At the HSEsol level, LiYbW2O8 (lithium ytterbium tungsten oxide) (space group P2/c) shows a computed least direct gap of 4.59 eV.